Simulation summary

Q: What does DD-PBE0 on HSE06 geometries give for a vacancy on the oxygen sublattice in ZrSiO4 (space group I41/amd, #141) (charge +1, spin 1/2, about Cs symmetry, nucleus: Si with 3 O at 1.61 Å, with the most spin) (remark: this charge is never the stable one)?
A: The net spin on the atom (in its Voronoi cell) is 0.525 electrons.

Task: estimate the r2SCAN+rVV10 result for the reaction Al(CH3)3(g) → Al(CH3)2* + CH3* (dissociative adsorption) at the two atoms of one dimer (bare Ge and bare Ge) on otherwise H-covered Ge(001)-2×1 (2.56 nm² cell) (remark: not checked against measurements).
Answer: adsorption energy before reaction (negative if bound) -0.83 eV and reaction energy (from the separated reactants to the product) -1.93 eV